r2SCAN+rVV10 on r2SCAN geometries run on interstitial Ga solute atom in hydrogen-containing amorphous silicon nitride (SiN:H, 20% H), charge 0, mean over cells' lowest sites (remark: not checked against measurements; the glass is a bond-switching model; the guest binds to a flaw of the glass in some cells) finished: E_sol vs. bulk Ga = 1.38 eV, solution energy relative to a free gallium atom = -1.65 eV
RPBE on rescaled r2SCAN geometries run on Cu [Fm3̄m], C bound to a monovacancy, C next to 5 Cu, including the vacancy's formation, C taken from diamond (remark: not checked against measurements) finished: heat of solution without zero-point correction = 3.46 eV
PBE0-D3(BJ) on r2SCAN+rVV10 geometries run on GeS₂ (amorphous), one He atom, at one cell's lowest site, centred 3.34 Å from the nearest atom of the undisturbed glass, closest contact He to Ge 3.36 Å (remark: not checked against measurements; a learned potential made the glass) finished: E_sol (vs. free gas, < 0 if bound) = -0.03 eV
DFT-r2SCAN run on HfN [Fm3̄m], fluorine interstitial, most stable site, F next to 4 Hf and 4 N, F taken from HF with release of H2 (remark: not checked against measurements) finished: heat of solution without zero-point correction = 2.86 eV, dissolution energy including zero-point vibrational energy = 2.86 eV
r2SCAN+rVV10 run on amorphous SiO2 of low density, one Cl2 molecule, at one cell's lowest site, centred 3.65 Å from the nearest atom of the undisturbed glass, closest contact Cl to O 2.79 Å (remark: not checked against measurements; the glass is a bond-switching model) finished: E_sol (vs. free gas, < 0 if bound) = -0.56 eV, zero-point vibrational energy (ZPVE) correction to the solution energy = 0.02 eV
PBEsol on r2SCAN geometries run on an extra Ge atom in hydrogenated amorphous silicon carbonitride (SiCN:H) with 39% H, charge +1, Fermi level at mid-gap, mean over cells' lowest sites (remark: not checked against measurements; the glass is a bond-switching model) finished: E_sol vs. bulk Ge = 2.46 eV, solution energy relative to a free germanium atom = -1.69 eV
DFT-r2SCAN run on NTi₂ [P4₂/mnm], manganese atom occupying a nitrogen lattice site, rich limits set by the pure elements or spontaneous vacancies, ignoring other compounds (remark: not checked against measurements) finished: solution energy of Mn under Ti-rich conditions, relative to bulk Mn = 2.65 eV, solution energy of Mn under N-rich conditions, relative to bulk Mn = 7.05 eV
r2SCAN+rVV10 run on Si₂₈B₆P₄O₇₅ glass (a borophosphosilicate with Si, B and P in the atomic proportions 14:3:2), one HCl molecule, at one cell's lowest site, centred 3.07 Å from the nearest atom of the undisturbed glass, closest contact H to O 1.88 Å (remark: not checked against measurements; the glass is a bond-switching model; for the intact gas, which may also react with the glass) finished: E_sol (vs. free gas, < 0 if bound) = -0.46 eV, zero-point vibrational energy (ZPVE) correction to the solution energy = 0.06 eV
PBE0-D3(BJ) on r2SCAN+rVV10 geometries run on Al₂O₃ (amorphous), one He atom, at one cell's lowest site, centred 2.52 Å from the nearest atom of the undisturbed glass, closest contact He to Al 2.58 Å (remark: not checked against measurements; a learned potential made the glass) finished: E_sol (vs. free gas, < 0 if bound) = 0.08 eV
DD-PBE0 on r2SCAN geometries run on Ir interstitial in a-Al₂O₃, charge -1, Fermi level at mid-gap, mean over cells' lowest sites (remark: not checked against measurements; a learned potential made the glass) finished: solution energy relative to a free iridium atom = -1.05 eV
DD-PBE0 on r2SCAN geometries run on extra Al atom in H-free amorphous silicon oxycarbide with 9% C, charge +2, Fermi level at mid-gap, mean over cells' lowest sites (remark: not checked against measurements; the glass is a bond-switching model; the glass settled further in some cells) finished: solution energy relative to a free aluminum atom = -1.79 eV
DD-PBE0 on r2SCAN geometries run on an extra Cu atom in amorphous SiO2, charge 0, mean over cells' lowest sites (remark: not checked against measurements; a learned potential made the glass; this method may prefer other sites) finished: solution energy relative to a free copper atom = 0.37 eV
DD-PBE0 on r2SCAN geometries run on Co interstitial in a-Al₂O₃, charge -1, Fermi level at mid-gap, mean over cells' lowest sites (remark: not checked against measurements; a learned potential made the glass; the glass settled further in some cells) finished: solution energy relative to a free cobalt atom = 1.38 eV
PBEsol on rescaled r2SCAN geometries run on IrAl [Pm-3m], interstitial S, most stable site, S next to 2 Al and 3 Ir, S taken from S2 gas (remark: not checked against measurements; the real crystal is probably full of vacancies, unlike this ideal one; the small cell strains the interstitial, raising its energy) finished: heat of solution without zero-point correction = 5.48 eV, ZPE-corrected solution energy (ZPE from r2SCAN) = 5.54 eV
DFT-r2SCAN run on AlCTi₂ [P6₃/mmc], copper atom occupying a titanium lattice site (remark: not checked against measurements) finished: E_sol(Cu), μ_Cu = E_bulk(Cu), μ_Ti = E_bulk(Ti) = 3.35 eV
DFT-r2SCAN run on AlNi [Pm3̄m], sodium atom occupying a nickel lattice site (remark: not checked against measurements) finished: E_sol(Na), μ_Na = E_bulk(Na), μ_Ni = E_bulk(Ni) = 3.39 eV